Relaxed structures from a DFT study of Sn at the coincidence interface of Cu(111) with two sheets of 2H-MoS2

They can include metastable forms and reference structures, such as a clean host or a free molecule. Learned potentials proposed many of the starting structures, and made any amorphous part.

A periodic cell (Cu113Mo24S48Sn), relaxed in r2SCAN+rVV10 with the first 31 atoms held:
186
Lattice="-10.0695 4.3602 0 1.2587 -10.9005 0 0 0 24.2559" pbc="T T T"
Cu -2.632 -4.004 0.628
Cu -3.869 -6.248 0.667
Cu -1.297 -6.196 0.668
Cu -5.198 -4.065 0.668
Cu -0.071 -3.953 0.667
Cu -3.957 -1.812 0.667
Cu -1.402 -1.752 0.668
Cu 1.121 -10.512 0.813
Cu -2.593 -8.385 0.753
Cu -0.075 -8.361 0.813
Cu -6.429 -6.229 0.761
Cu -7.684 -4.04 0.813
Cu -8.876 -1.82 0.761
Cu -6.446 -1.847 0.753
Cu -7.65 0.378 0.776
Cu -5.177 0.36 0.776
Cu -2.661 0.397 0.761
Cu -6.398 2.511 0.776
Cu -8.927 2.58 0.753
S -2.632 -4.004 22.599
S -2.005 -9.454 22.706
S -7.037 -7.277 22.706
S -3.888 -6.867 22.655
S -0.783 -6.52 22.654
S -8.926 -4.731 22.714
S -5.735 -4.347 22.654
S -7.665 -1.823 22.706
S -4.483 -1.485 22.655
S -1.378 -1.145 22.654
S -9.595 0.699 22.655
S -6.408 1.083 22.722
Cu -2.607 -6.904 2.732
Cu -3.884 -4.746 2.687
Cu -1.371 -4.723 2.69
Cu -5.154 -2.586 2.73
Cu -2.647 -2.556 2.691
Cu -0.138 -2.535 2.731
Cu -1.363 -9.09 2.813
Cu -7.677 -6.909 2.811
Cu -5.134 -6.914 2.762
Cu -0.105 -6.899 2.789
Cu -6.403 -4.756 2.782
Cu -7.673 -2.569 2.806
Cu -8.938 -0.361 2.764
Cu -6.415 -0.393 2.784
Cu -3.898 -0.393 2.765
Cu -1.395 -0.371 2.788
Cu -7.676 1.816 2.784
Cu -5.134 1.803 2.782
Cu -8.928 -4.736 2.856
Cu -3.879 -7.652 4.795
Cu -1.379 -7.635 4.832
Cu -5.135 -5.467 4.806
Cu -2.631 -5.459 4.78
Cu -0.135 -5.451 4.816
Cu -6.413 -3.294 4.812
Cu -3.887 -3.3 4.779
Cu -1.381 -3.285 4.774
Cu -7.686 -1.109 4.815
Cu -5.151 -1.134 4.805
Cu -2.639 -1.13 4.817
Cu -0.126 -1.11 4.827
Cu -8.943 1.082 4.804
Cu -6.408 1.063 4.804
Cu -3.889 1.055 4.822
Cu -7.659 3.257 4.82
Cu -0.124 -9.836 4.862
Cu -7.66 -5.469 4.857
Cu -8.941 -3.279 4.856
Cu -3.884 -6.241 6.838
Cu -5.179 -4.005 6.845
Cu -2.603 -3.999 6.847
Cu -7.681 0.337 6.834
Cu -5.152 0.321 6.844
Cu -6.409 2.505 6.842
Cu 1.135 -10.564 6.893
Cu -2.63 -8.393 6.867
Cu -0.13 -8.373 6.897
Cu -6.408 -6.209 6.886
Cu -1.38 -6.191 6.9
Cu -7.683 -4.019 6.886
Cu -0.123 -4.007 6.882
Cu -3.895 -1.85 6.887
Cu -8.947 -1.828 6.882
Cu -6.422 -1.845 6.857
Cu -1.377 -1.842 6.89
Cu -2.642 0.322 6.888
Cu -8.936 2.522 6.861
Cu -1.377 -9.132 8.922
Cu -7.684 -6.956 8.92
Cu -5.172 -7.022 8.945
Cu -8.948 -4.759 8.923
Cu -7.681 -2.57 8.91
Cu -8.92 -0.379 8.917
Cu -6.425 -0.388 8.865
Cu -3.92 -0.399 8.935
Cu -1.392 -0.395 8.946
Cu -7.689 1.768 8.863
Cu -5.153 1.766 8.875
Cu -2.584 -7.012 8.988
Cu -0.108 -6.923 8.957
Cu -6.482 -4.773 8.959
Sn -3.888 -4.768 9.034
Cu -1.296 -4.741 9.021
Cu -0.121 -2.563 8.958
Cu -5.207 -2.523 8.98
Cu -2.615 -2.51 9.016
Cu -0.128 -9.843 10.938
Cu -8.904 -3.319 10.935
Cu -7.665 -1.11 10.899
Cu -6.426 1.056 10.853
Cu -3.919 1.057 10.916
Cu -7.689 3.182 10.929
Cu -3.869 -7.742 11.014
Cu -1.305 -7.707 11.019
Cu -7.711 -5.53 10.954
Cu -0.035 -5.469 11.049
Cu -6.473 -3.34 11.016
Cu -5.236 -1.093 11.003
Cu -2.701 -1.063 11.047
Cu -0.142 -1.094 10.984
Cu -8.908 1.087 10.962
Cu -5.218 -5.596 11.136
Cu -1.367 -3.254 11.087
Cu -2.549 -5.548 11.158
Cu -3.956 -3.257 11.163
S -3.666 -8.655 13.297
S -0.545 -8.309 13.289
S -8.696 -6.527 13.279
S -7.412 -3.592 13.292
S -9.372 -1.064 13.319
S -6.151 -0.714 13.291
S -3.017 -0.373 13.319
S -8.088 1.84 13.283
S -5.525 -6.105 13.355
S -2.422 -5.756 13.399
S -4.26 -3.249 13.399
S -1.169 -2.909 13.367
Mo -1.985 -9.422 14.881
Mo -7.021 -7.233 14.882
Mo -3.875 -6.87 14.935
Mo -0.734 -6.516 14.924
Mo -8.91 -4.691 14.87
Mo -5.765 -4.317 14.937
Mo -7.654 -1.785 14.878
Mo -4.495 -1.424 14.921
Mo -1.345 -1.064 14.911
Mo -9.54 0.753 14.907
Mo -6.39 1.12 14.862
Mo -2.611 -3.966 14.98
S -3.666 -8.717 16.445
S -0.513 -8.352 16.444
S -8.686 -6.494 16.439
S -7.471 -3.592 16.448
S -6.197 -0.684 16.438
S -8.054 1.851 16.434
S -5.571 -6.152 16.475
S -2.401 -5.806 16.511
S -4.309 -3.223 16.511
S -1.117 -2.861 16.496
S -9.317 -1.065 16.459
S -3.023 -0.322 16.46
S -3.911 -6.929 19.523
S -0.729 -6.565 19.525
S -5.801 -4.37 19.525
S -2.631 -4.004 19.476
S -4.525 -1.433 19.523
S -1.365 -1.076 19.525
S -9.529 0.71 19.522
S -2.006 -9.44 19.552
S -7.047 -7.285 19.553
S -8.925 -4.731 19.566
S -7.652 -1.828 19.552
S -6.408 1.083 19.559
Mo -2.429 -5.817 21.044
Mo -4.302 -3.273 21.044
Mo -1.163 -2.922 21.044
Mo -3.686 -8.724 21.11
Mo -0.538 -8.362 21.115
Mo -8.715 -6.553 21.115
Mo -5.572 -6.182 21.088
Mo -7.453 -3.638 21.115
Mo -9.344 -1.102 21.088
Mo -6.191 -0.731 21.109
Mo -3.047 -0.368 21.088
Mo -8.087 1.802 21.11

A slab (Cu113Mo24S48Sn), relaxed in r2SCAN+rVV10 with the first 31 atoms held:
186
Lattice="-10.0695 4.3602 0 1.2587 -10.9005 0 0 0 34.94" pbc="T T F"
S -2.632 -4.004 15.807
S -2.005 -9.453 15.914
S -7.037 -7.276 15.914
S -3.888 -6.866 15.863
S -0.783 -6.52 15.862
S -8.925 -4.73 15.922
S -5.735 -4.347 15.862
S -7.665 -1.822 15.914
S -4.483 -1.485 15.863
S -1.377 -1.145 15.862
S -9.595 0.7 15.863
S -6.408 1.083 15.93
Cu -3.868 -6.247 18.131
Cu -1.297 -6.195 18.132
Cu -5.197 -4.064 18.132
Cu -2.632 -4.004 18.092
Cu -0.071 -3.953 18.131
Cu -3.956 -1.811 18.131
Cu -1.401 -1.752 18.132
Cu -2.593 -8.385 18.217
Cu -6.429 -6.229 18.224
Cu -8.876 -1.819 18.224
Cu -6.445 -1.847 18.217
Cu -7.65 0.378 18.24
Cu -5.176 0.36 18.24
Cu -2.66 0.397 18.224
Cu -6.398 2.511 18.24
Cu -8.927 2.581 18.217
Cu 1.121 -10.511 18.276
Cu -0.075 -8.361 18.276
Cu -7.684 -4.04 18.276
S -3.682 -8.745 6.509
S -0.536 -8.382 6.509
S -8.717 -6.565 6.508
S -5.57 -6.202 6.509
S -2.424 -5.838 6.51
S -7.458 -3.658 6.508
S -4.312 -3.295 6.51
S -1.165 -2.932 6.51
S -9.347 -1.115 6.509
S -6.2 -0.752 6.509
S -3.053 -0.388 6.509
S -8.088 1.792 6.509
Mo -2.004 -9.472 8.066
Mo -7.039 -7.292 8.066
Mo -3.892 -6.929 8.066
Mo -0.745 -6.565 8.066
Mo -8.927 -4.748 8.066
Mo -5.781 -4.385 8.066
Mo -2.634 -4.022 8.067
Mo -7.668 -1.842 8.066
Mo -4.522 -1.478 8.066
Mo -1.375 -1.115 8.066
Mo -9.556 0.702 8.066
Mo -6.41 1.065 8.066
S -3.683 -8.746 9.624
S -0.535 -8.382 9.624
S -8.717 -6.564 9.624
S -5.571 -6.202 9.624
S -2.424 -5.839 9.625
S -7.459 -3.658 9.624
S -4.313 -3.294 9.625
S -1.164 -2.931 9.625
S -9.346 -1.115 9.624
S -6.2 -0.751 9.624
S -3.053 -0.387 9.624
S -8.087 1.793 9.624
S -3.911 -6.929 12.729
S -0.73 -6.565 12.73
S -5.8 -4.371 12.73
S -2.632 -4.005 12.682
S -4.525 -1.435 12.729
S -1.365 -1.078 12.73
S -9.53 0.71 12.728
S -2.006 -9.441 12.759
S -7.047 -7.285 12.759
S -8.926 -4.731 12.772
S -7.654 -1.828 12.759
S -6.408 1.082 12.766
Mo -3.686 -8.724 14.317
Mo -0.539 -8.362 14.322
Mo -8.715 -6.553 14.321
Mo -5.573 -6.182 14.295
Mo -2.429 -5.817 14.251
Mo -7.452 -3.638 14.321
Mo -4.303 -3.274 14.251
Mo -1.163 -2.923 14.251
Mo -9.345 -1.102 14.295
Mo -6.191 -0.732 14.316
Mo -3.047 -0.369 14.294
Mo -8.088 1.802 14.316
Cu -5.134 -6.909 20.228
Cu -2.608 -6.901 20.195
Cu -0.104 -6.898 20.248
Cu -6.402 -4.747 20.249
Cu -3.884 -4.74 20.151
Cu -1.37 -4.719 20.151
Cu -5.154 -2.577 20.197
Cu -2.645 -2.551 20.152
Cu -0.137 -2.533 20.196
Cu -8.937 -0.357 20.228
Cu -3.899 -0.384 20.232
Cu -1.363 -9.088 20.275
Cu -7.675 -6.904 20.277
Cu -8.926 -4.731 20.32
Cu -7.669 -2.561 20.278
Cu -6.415 -0.383 20.254
Cu -1.392 -0.368 20.251
Cu -7.677 1.821 20.254
Cu -5.136 1.811 20.252
Cu -2.631 -5.455 22.238
Cu -3.888 -3.29 22.238
Cu -1.384 -3.284 22.237
Cu -0.121 -9.832 22.319
Cu -3.879 -7.636 22.274
Cu -1.378 -7.636 22.288
Cu -7.656 -5.461 22.32
Cu -5.133 -5.458 22.269
Cu -0.131 -5.449 22.268
Cu -8.935 -3.272 22.32
Cu -6.402 -3.285 22.292
Cu -7.682 -1.093 22.292
Cu -5.155 -1.115 22.277
Cu -2.64 -1.12 22.273
Cu -0.121 -1.107 22.29
Cu -8.941 1.086 22.277
Cu -6.41 1.079 22.287
Cu -3.892 1.069 22.294
Cu -7.656 3.265 22.292
Cu -2.634 -8.373 24.345
Cu -6.396 -6.189 24.345
Cu -3.885 -6.19 24.328
Cu -1.384 -6.188 24.331
Cu -5.145 -4.014 24.337
Cu -2.637 -4.014 24.316
Cu -0.13 -4.008 24.332
Cu -8.943 -1.821 24.344
Cu -6.419 -1.833 24.337
Cu -3.899 -1.845 24.325
Cu -1.38 -1.842 24.329
Cu -5.155 0.342 24.336
Cu -2.639 0.336 24.345
Cu -7.676 0.355 24.336
Cu -8.925 2.532 24.338
Cu -6.4 2.531 24.336
Cu 1.144 -10.556 24.352
Cu -0.126 -8.373 24.352
Cu -7.671 -4.009 24.354
Cu -1.381 -9.111 26.392
Cu -7.664 -6.918 26.386
Cu -5.145 -6.921 26.386
Cu -2.635 -6.913 26.399
Cu -0.127 -6.922 26.388
Cu -3.883 -4.75 26.393
Cu -8.936 -4.745 26.39
Cu -6.412 -4.739 26.389
Cu -1.389 -4.747 26.39
Cu -7.682 -2.557 26.384
Cu -5.159 -2.567 26.383
Cu -2.638 -2.57 26.375
Cu -0.116 -2.562 26.381
Cu -8.935 -0.376 26.384
Cu -6.417 -0.383 26.376
Cu -3.9 -0.395 26.379
Cu -1.376 -0.392 26.383
Cu -7.664 1.802 26.379
Cu -5.15 1.794 26.386
Cu -0.116 -9.84 28.423
Cu -3.923 -7.693 28.437
Cu -1.355 -7.696 28.44
Cu -7.68 -5.471 28.424
Cu -5.203 -5.469 28.434
Cu -0.073 -5.472 28.433
Cu -8.92 -3.298 28.421
Cu -6.424 -3.282 28.419
Cu -3.919 -3.246 28.432
Cu -1.355 -3.247 28.428
Cu -7.665 -1.108 28.417
Cu -5.162 -1.103 28.417
Cu -2.639 -1.099 28.414
Cu -0.116 -1.102 28.42
Cu -8.92 1.076 28.415
Cu -6.42 1.062 28.416
Cu -3.9 1.055 28.418
Cu -7.684 3.244 28.417
Sn -2.637 -5.468 29.008

A slab (Cu114Mo24S48Sn), relaxed in r2SCAN+rVV10 with the first 31 atoms held:
187
Lattice="-10.0695 4.3602 0 1.2587 -10.9005 0 0 0 34.94" pbc="T T F"
S -2.632 -4.004 15.807
S -2.005 -9.453 15.914
S -7.037 -7.276 15.914
S -3.888 -6.866 15.863
S -0.783 -6.52 15.862
S -8.925 -4.73 15.922
S -5.735 -4.347 15.862
S -7.665 -1.822 15.914
S -4.483 -1.485 15.863
S -1.377 -1.145 15.862
S -9.595 0.7 15.863
S -6.408 1.083 15.93
Cu -3.868 -6.247 18.131
Cu -1.297 -6.195 18.132
Cu -5.197 -4.064 18.132
Cu -2.632 -4.004 18.092
Cu -0.071 -3.953 18.131
Cu -3.956 -1.811 18.131
Cu -1.401 -1.752 18.132
Cu -2.593 -8.385 18.217
Cu -6.429 -6.229 18.224
Cu -8.876 -1.819 18.224
Cu -6.445 -1.847 18.217
Cu -7.65 0.378 18.24
Cu -5.176 0.36 18.24
Cu -2.66 0.397 18.224
Cu -6.398 2.511 18.24
Cu -8.927 2.581 18.217
Cu 1.121 -10.511 18.276
Cu -0.075 -8.361 18.276
Cu -7.684 -4.04 18.276
S -3.681 -8.734 6.508
S -0.535 -8.371 6.508
S -8.716 -6.554 6.508
S -5.569 -6.191 6.509
S -2.423 -5.827 6.509
S -7.457 -3.647 6.508
S -4.31 -3.284 6.509
S -1.164 -2.921 6.509
S -9.346 -1.104 6.509
S -6.198 -0.741 6.508
S -3.052 -0.378 6.509
S -8.087 1.803 6.508
Mo -2.003 -9.461 8.065
Mo -7.038 -7.281 8.065
Mo -3.891 -6.918 8.066
Mo -0.744 -6.555 8.066
Mo -8.926 -4.738 8.065
Mo -5.779 -4.374 8.066
Mo -2.632 -4.011 8.067
Mo -7.667 -1.831 8.065
Mo -4.52 -1.467 8.066
Mo -1.373 -1.104 8.066
Mo -9.555 0.713 8.066
Mo -6.408 1.076 8.065
S -3.681 -8.735 9.624
S -0.534 -8.372 9.624
S -8.715 -6.554 9.624
S -5.57 -6.191 9.624
S -2.423 -5.828 9.624
S -7.458 -3.647 9.624
S -4.311 -3.284 9.624
S -1.163 -2.92 9.624
S -9.345 -1.104 9.624
S -6.199 -0.74 9.624
S -3.052 -0.377 9.624
S -8.086 1.803 9.624
S -3.911 -6.929 12.728
S -0.73 -6.565 12.73
S -5.8 -4.371 12.73
S -2.632 -4.005 12.682
S -4.525 -1.435 12.729
S -1.365 -1.078 12.729
S -9.529 0.71 12.729
S -2.007 -9.441 12.76
S -7.047 -7.284 12.76
S -8.925 -4.731 12.772
S -7.653 -1.827 12.758
S -6.408 1.082 12.765
Mo -3.688 -8.723 14.316
Mo -0.538 -8.361 14.322
Mo -8.716 -6.553 14.321
Mo -5.572 -6.181 14.295
Mo -2.429 -5.818 14.251
Mo -7.451 -3.638 14.321
Mo -4.304 -3.274 14.251
Mo -1.164 -2.921 14.251
Mo -9.345 -1.103 14.295
Mo -6.191 -0.731 14.315
Mo -3.046 -0.37 14.294
Mo -8.086 1.802 14.317
Cu -5.134 -6.908 20.23
Cu -2.609 -6.902 20.198
Cu -3.883 -4.741 20.153
Cu -1.37 -4.721 20.152
Cu -5.155 -2.578 20.199
Cu -2.645 -2.553 20.151
Cu -0.136 -2.534 20.196
Cu -8.936 -0.357 20.231
Cu -3.899 -0.386 20.228
Cu -1.392 -0.368 20.247
Cu -1.366 -9.09 20.274
Cu -7.674 -6.902 20.275
Cu -0.104 -6.897 20.25
Cu -8.927 -4.731 20.318
Cu -6.403 -4.746 20.25
Cu -7.671 -2.561 20.276
Cu -6.416 -0.385 20.254
Cu -7.677 1.823 20.252
Cu -5.137 1.811 20.252
Cu -2.63 -5.457 22.242
Cu -3.889 -3.289 22.241
Cu -1.384 -3.284 22.235
Cu -0.122 -9.833 22.319
Cu -3.881 -7.637 22.277
Cu -1.378 -7.642 22.286
Cu -7.658 -5.458 22.32
Cu -5.132 -5.455 22.268
Cu -0.13 -5.451 22.273
Cu -8.936 -3.274 22.322
Cu -6.407 -3.281 22.293
Cu -7.682 -1.096 22.296
Cu -5.157 -1.115 22.277
Cu -2.641 -1.119 22.266
Cu -0.12 -1.105 22.284
Cu -8.938 1.088 22.277
Cu -6.416 1.081 22.283
Cu -3.897 1.065 22.293
Cu -7.657 3.268 22.294
Cu 1.146 -10.555 24.35
Cu -2.636 -8.382 24.343
Cu -6.391 -6.183 24.339
Cu -3.885 -6.191 24.333
Cu -1.381 -6.201 24.325
Cu -5.147 -4.01 24.336
Cu -2.636 -4.016 24.312
Cu -0.124 -4.01 24.324
Cu -6.419 -1.832 24.346
Cu -3.9 -1.842 24.323
Cu -1.378 -1.839 24.316
Cu -5.169 0.343 24.331
Cu -2.643 0.334 24.342
Cu -7.679 0.353 24.343
Cu -8.923 2.533 24.335
Cu -6.407 2.528 24.342
Cu -0.124 -8.379 24.358
Cu -7.67 -4.008 24.36
Cu -8.94 -1.826 24.353
Cu -1.378 -9.12 26.403
Cu -7.656 -6.915 26.372
Cu -5.146 -6.921 26.388
Cu -2.633 -6.932 26.385
Cu -0.123 -6.931 26.394
Cu -8.934 -4.752 26.408
Cu -1.379 -4.754 26.359
Cu -6.407 -4.738 26.393
Cu -3.888 -4.737 26.386
Cu -7.677 -2.561 26.398
Cu -5.151 -2.561 26.395
Cu -2.636 -2.565 26.361
Cu -0.122 -2.56 26.367
Cu -8.941 -0.374 26.398
Cu -6.425 -0.382 26.392
Cu -3.913 -0.383 26.366
Cu -1.379 -0.39 26.372
Cu -7.68 1.801 26.398
Cu -5.16 1.793 26.39
Cu -3.896 -7.651 28.428
Cu -1.379 -7.663 28.431
Cu -7.658 -5.46 28.433
Cu -5.145 -5.46 28.425
Cu -2.636 -5.486 28.421
Cu -0.125 -5.485 28.426
Cu -8.935 -3.295 28.435
Cu -6.413 -3.284 28.431
Cu -1.382 -3.336 28.399
Cu -7.685 -1.105 28.432
Cu -5.176 -1.102 28.429
Cu -2.689 -1.086 28.393
Cu -0.076 -1.084 28.399
Cu -6.429 1.074 28.43
Cu -3.916 1.074 28.43
Cu -7.657 3.262 28.428
Cu -0.123 -9.852 28.47
Cu -3.884 -3.281 28.454
Cu -8.95 1.08 28.461
Sn -1.39 -1.816 30.485

A slab (Cu114Mo24S48Sn), relaxed in r2SCAN+rVV10 with the first 31 atoms held:
187
Lattice="-10.0695 4.3602 0 1.2587 -10.9005 0 0 0 34.94" pbc="T T F"
S -2.632 -4.004 15.807
S -2.005 -9.453 15.914
S -7.037 -7.276 15.914
S -3.888 -6.866 15.863
S -0.783 -6.52 15.862
S -8.925 -4.73 15.922
S -5.735 -4.347 15.862
S -7.665 -1.822 15.914
S -4.483 -1.485 15.863
S -1.377 -1.145 15.862
S -9.595 0.7 15.863
S -6.408 1.083 15.93
Cu -3.868 -6.247 18.131
Cu -1.297 -6.195 18.132
Cu -5.197 -4.064 18.132
Cu -2.632 -4.004 18.092
Cu -0.071 -3.953 18.131
Cu -3.956 -1.811 18.131
Cu -1.401 -1.752 18.132
Cu -2.593 -8.385 18.217
Cu -6.429 -6.229 18.224
Cu -8.876 -1.819 18.224
Cu -6.445 -1.847 18.217
Cu -7.65 0.378 18.24
Cu -5.176 0.36 18.24
Cu -2.66 0.397 18.224
Cu -6.398 2.511 18.24
Cu -8.927 2.581 18.217
Cu 1.121 -10.511 18.276
Cu -0.075 -8.361 18.276
Cu -7.684 -4.04 18.276
S -3.681 -8.746 6.51
S -0.535 -8.383 6.509
S -8.716 -6.566 6.509
S -5.569 -6.203 6.51
S -2.423 -5.839 6.511
S -7.457 -3.659 6.509
S -4.31 -3.296 6.511
S -1.164 -2.933 6.511
S -9.346 -1.116 6.51
S -6.198 -0.753 6.509
S -3.052 -0.389 6.51
S -8.087 1.791 6.509
Mo -2.003 -9.473 8.067
Mo -7.038 -7.293 8.066
Mo -3.891 -6.93 8.067
Mo -0.744 -6.566 8.067
Mo -8.926 -4.749 8.066
Mo -5.779 -4.386 8.067
Mo -2.632 -4.023 8.068
Mo -7.667 -1.843 8.066
Mo -4.52 -1.479 8.067
Mo -1.373 -1.116 8.067
Mo -9.555 0.701 8.067
Mo -6.408 1.064 8.066
S -3.681 -8.747 9.625
S -0.534 -8.383 9.625
S -8.715 -6.565 9.625
S -5.57 -6.203 9.625
S -2.423 -5.84 9.626
S -7.458 -3.659 9.625
S -4.311 -3.295 9.625
S -1.163 -2.932 9.625
S -9.345 -1.116 9.625
S -6.199 -0.752 9.625
S -3.052 -0.388 9.625
S -8.086 1.791 9.625
S -3.911 -6.929 12.729
S -0.73 -6.566 12.731
S -5.8 -4.371 12.73
S -2.632 -4.005 12.682
S -4.525 -1.435 12.728
S -1.365 -1.078 12.731
S -9.53 0.71 12.728
S -2.007 -9.441 12.759
S -7.048 -7.285 12.759
S -8.926 -4.731 12.772
S -7.653 -1.828 12.759
S -6.408 1.082 12.766
Mo -3.686 -8.723 14.317
Mo -0.539 -8.363 14.322
Mo -8.716 -6.552 14.322
Mo -5.573 -6.182 14.294
Mo -2.43 -5.818 14.251
Mo -7.452 -3.639 14.322
Mo -4.304 -3.274 14.251
Mo -1.163 -2.923 14.251
Mo -9.345 -1.101 14.294
Mo -6.191 -0.732 14.316
Mo -3.047 -0.369 14.294
Mo -8.088 1.802 14.316
Cu -5.133 -6.91 20.229
Cu -2.608 -6.903 20.197
Cu -0.106 -6.899 20.249
Cu -6.403 -4.748 20.25
Cu -3.884 -4.741 20.153
Cu -1.371 -4.721 20.153
Cu -5.155 -2.578 20.198
Cu -2.647 -2.554 20.153
Cu -0.137 -2.534 20.195
Cu -8.937 -0.359 20.229
Cu -3.899 -0.386 20.229
Cu -1.392 -0.369 20.249
Cu -1.365 -9.091 20.276
Cu -7.675 -6.903 20.276
Cu -8.926 -4.734 20.318
Cu -7.671 -2.562 20.276
Cu -6.418 -0.384 20.253
Cu -7.676 1.821 20.252
Cu -5.137 1.81 20.252
Cu -2.632 -5.457 22.241
Cu -3.892 -3.29 22.242
Cu -1.385 -3.284 22.235
Cu -0.122 -9.835 22.322
Cu -3.879 -7.639 22.276
Cu -1.38 -7.642 22.29
Cu -7.659 -5.461 22.323
Cu -5.134 -5.458 22.27
Cu -0.131 -5.453 22.269
Cu -8.938 -3.278 22.318
Cu -6.408 -3.284 22.29
Cu -7.683 -1.098 22.295
Cu -5.158 -1.116 22.273
Cu -2.642 -1.12 22.27
Cu -0.12 -1.108 22.286
Cu -8.939 1.086 22.272
Cu -6.412 1.078 22.289
Cu -3.897 1.065 22.293
Cu -7.656 3.266 22.291
Cu -2.636 -8.384 24.348
Cu -6.395 -6.19 24.345
Cu -3.886 -6.195 24.333
Cu -1.382 -6.199 24.328
Cu -5.151 -4.014 24.335
Cu -2.638 -4.017 24.309
Cu -0.125 -4.013 24.319
Cu -8.941 -1.833 24.345
Cu -6.42 -1.835 24.343
Cu -3.905 -1.841 24.324
Cu -1.382 -1.84 24.323
Cu -7.677 0.35 24.334
Cu -5.159 0.337 24.343
Cu -2.645 0.332 24.345
Cu -8.922 2.531 24.332
Cu -6.401 2.529 24.335
Cu 1.143 -10.561 24.353
Cu -0.125 -8.38 24.36
Cu -7.672 -4.012 24.359
Cu -1.381 -9.114 26.398
Cu -7.665 -6.926 26.384
Cu -5.153 -6.93 26.397
Cu -2.635 -6.93 26.387
Cu -0.124 -6.921 26.402
Cu -8.932 -4.752 26.401
Cu -6.411 -4.746 26.394
Cu -3.891 -4.745 26.378
Cu -1.382 -4.75 26.362
Cu -7.68 -2.566 26.397
Cu -5.162 -2.565 26.387
Cu -2.645 -2.566 26.361
Cu -0.12 -2.564 26.358
Cu -8.937 -0.386 26.375
Cu -6.424 -0.385 26.39
Cu -3.897 -0.395 26.399
Cu -1.382 -0.389 26.382
Cu -7.666 1.798 26.375
Cu -5.155 1.789 26.392
Cu -0.126 -9.827 28.434
Cu -3.898 -7.658 28.429
Cu -1.383 -7.652 28.432
Cu -7.672 -5.464 28.433
Cu -5.159 -5.478 28.426
Cu -2.649 -5.483 28.421
Cu -8.939 -3.287 28.436
Cu -6.42 -3.293 28.433
Cu -3.913 -3.298 28.418
Cu -1.428 -3.316 28.39
Cu -7.672 -1.119 28.43
Cu -5.156 -1.116 28.43
Cu -0.121 -1.077 28.42
Cu -8.892 1.048 28.405
Cu -6.405 1.063 28.429
Cu -3.896 1.062 28.433
Cu -0.127 -5.457 28.458
Cu -2.633 -1.122 28.453
Cu -7.679 3.242 28.455
Sn -0.146 -2.625 30.5
